* β-cristobalite-type germanium oxide (space group I$\bar{4}$2d): GW (G₀W₀@r²SCAN) calculated smallest direct gap 7.150 eV; vs experiment: GeO2 (rutile, P42/mnm): band gap = 4.6 eV
* rhombohedral GaAl$_{3}$InCuO$_{8}$ (space group R3m): M06 calculated smallest direct gap 2.186 eV
* trigonal Ag$_{2}$CaSrP$_{2}$ (space group P$\bar{3}$m1): r²SCAN calculated smallest direct gap 0.593 eV
* hexagonal platinum(IV) sulfide (space group P6$_{3}$mc), ε$_{biax}$ = +0.8% in the (0001) plane: r²SCAN+D3(BJ) calculated smallest direct gap 1.235 eV
* rhombohedral Zn$_{3}$Pb$_{2}$Se$_{4}$Te (space group R3m): r²SCANh calculated smallest direct gap 1.360 eV
* rhombohedral InScNa$_{2}$Br$_{6}$ (space group R3): HSE06 calculated smallest direct gap 3.462 eV
* monoclinic In$_{2}$Tl$_{3}$Cl$_{2}$Br$_{3}$ (space group Cm): HSE06 calculated smallest direct gap 2.545 eV
* rhombohedral cesium hexachloroniobate(V) (space group R$\bar{3}$), at 2 GPa: r²SCAN-L calculated smallest direct gap 2.378 eV